## purple gold [Fm-3m], Fe_{Al}, rich limits from the elemental reference phases or the onset of spontaneous vacancy formation, neglecting secondary compound phases
PBEsol on r2SCAN geometries results
remark: not checked against measurements
dissolution energy of Fe from bulk Fe (Au-rich): 1.12 eV
dissolution energy of Fe from bulk Fe (Al-rich): 1.80 eV

## Ca atom inserted into amorphous Ga2O3, +2 charge state, Fermi level at the middle of the gap, averaged over supercells using the most stable site in each
HSE06 on r2SCAN geometries results
remark: not checked against measurements; a learned potential made the glass
E_sol (ref. free Ca atom): -7.79 eV

## W2C [P-31m], In on W's site
PBEsol on r2SCAN geometries results
remark: not checked against measurements
solution energy of In relative to bulk In and bulk W: 2.83 eV

## hafnium mononitride [Fm-3m], Sb_{Hf}, rich limits from the elemental reference phases or the onset of spontaneous vacancy formation, neglecting secondary compound phases
PBEsol on r2SCAN geometries results
remark: not checked against measurements
dissolution energy of Sb from bulk Sb (Hf-rich): 6.85 eV
dissolution energy of Sb from bulk Sb (N-rich): 4.95 eV